Ta2PbO6 in P-31m, #162 by DFT (PBEsol) (remark: doubtful) → calculated band gap E_g 2.56 eV
ScNaK2F6 in Fm-3m, #225, same cell size and shape as K2NaAlF6 by DFT (PBEsol) → G_Hill 36.48 GPa, polycrystalline Young's modulus (Hill) 95.45 GPa, elastic tensor component C11 173.1 GPa, elastic tensor component C12 38.00 GPa, elastic tensor component C44 23.52 GPa
L12 Al3Li by DFT (PBE) → bulk elastic modulus 64 GPa
gray antimony (Sb), biaxial ε_∥ = -2%, (10-10) plane by DFT (PBEsol) → unit-cell edge length c 10.85 angstrom, density 6.946 g/cc, mean distance to the closest neighbouring atom 2.904 angstrom, minimum distance from Sb to its nearest neighbors 2.904 angstrom, longest Sb bond length in the first coordination shell 3.262 angstrom, (10-10) out-of-plane strain 1.671 %; vs experimental value: unstrained Sb (grey, R-3m): density = 6.69 g/cm³; unstrained Sb (rhombohedral, R-3m): a = 4.308, c = 11.274 Å (298 K)
MgGeN2 in P3m1, #156 by DFT (PBEsol) → bulk elastic modulus 137 GPa
chalcopyrite AlCuTe2 by PET-OMAD-S (machine-learned potential) → cell volume per atom 27.0 Å^3/atom
LiBC in P63/mmc, #194, +1% [1-100] uniaxial strain by HSE06@PBE → calculated band gap E_g 1.60 eV
TaMo2C2N in P-3m1, #164 by SevenNet-l3i5 (machine-learned potential) → cell volume per atom 10.8 Å^3/atom